Calculated properties

| crystal | space group | case | theory | result |
|---|---|---|---|---|
| Sc6GaN7 | I4/mmm | P substituting for N (site 3 of 4), 14.3% P | r²SCAN+D3(BJ)+SOC | computed E_LUMO − E_HOMO 0.000 eV |
| In2Te3 | P1 | - | DFT (LDA) | computed E_LUMO − E_HOMO 0.135 eV |
| In5GaAs2Sb4 | P1 | Se substituting for As, 1 in 6 | DFT (r2SCAN) | computed E_LUMO − E_HOMO 0.000 eV |
| cubic InCu4La | F-43m, cubic | neutral lanthanum on the copper site, 24-atom simulation cell | optB86b-vdW | computed E_LUMO − E_HOMO 0.000 eV |
| PtSi4P4 | P1 | Ge substituting for Si (site 4 of 4), 1 in 16 | DFT (LDA) | computed E_LUMO − E_HOMO 0.000 eV |
| AgBiSnS4 | Imma | Sb substituting for Sn, 1 in 4 | DFT (r2SCAN) | computed E_LUMO − E_HOMO 0.000 eV |
| orthorhombic Ga3In2Sb5 | F222, orthorhombic | mercury-for-gallium substitution (site 2 of 2), 1 out of 9 | PBEsol+D3 | computed E_LUMO − E_HOMO 0.000 eV |
| LaYTiO5 | P1 | neutral Ti vacancy, 32-atom cell | r²SCAN+rVV10 | computed E_LUMO − E_HOMO 0.966 eV |
| M'-TaYO4 | P2/c, monoclinic | sodium-for-tantalum substitution, 25% Na-doped | DD-r²SCANH | computed E_LUMO − E_HOMO 3.432 eV; total magnetization of the cell 4 Bohr magnetons; maximum spin magnetic moment on a single atom 0.848 Bohr magnetons |
| triclinic VZnSc2O6 | P1, triclinic | fluorine-for-oxygen substitution (site 3 of 6), 1 out of 18 | GW (G0W0 from r²SCAN) | computed E_LUMO − E_HOMO 1.676 eV |
| monoclinic CaGe2O5 | - | gold-for-germanium substitution (4-fold site), 1 out of 8 | MS0 | computed E_LUMO − E_HOMO 0.629 eV |
| trigonal MnLiCs2H6 | P-3m1, trigonal | oxygen-for-hydrogen substitution, 8.33% O-doped | DFT (PBEsol) | computed E_LUMO − E_HOMO 0.000 eV |